| crystal | symmetry | case | theory | remark | result |
|---|---|---|---|---|---|
| aqueous-phase Si–O bond scission in the SiO2 cluster model Si(OSiH3)(OH)2-OH by HO2⁻ without O–O cleavage in the anion | - | 3 further explicit waters, etchant at 1 mol/L, associative path | ωB97M-V/SMD//B3LYP-D4 | this method missed its lab check | Gibbs energy change ΔG for forming the prereaction complex from the separated reactants at 25 °C -16.4 kJ/mol; ΔG of TS1 for Si-O bond formation at 25 °C with respect to the separate reactants 17.5 kJ/mol; free energy ΔG of the reaction intermediate referenced to infinitely separated reactants (adduct, 25 °C) 3.7 kJ/mol; Gibbs free energy of TS2 (Si–O bond cleavage with H transfer) relative to the separated reactants at 25 °C 54.6 kJ/mol; Gibbs free energy of the product complex relative to the separated reactants at 25 °C 3.3 kJ/mol |
| zinc-blende GaAs | F-43m | Ru_{Ga}, in its lowest form at each charge | DD-r2SCAN | - | isotropic elastic dipole in charge state +1 with the Fermi level at the VBM (positive for lattice expansion) -1.2 eV |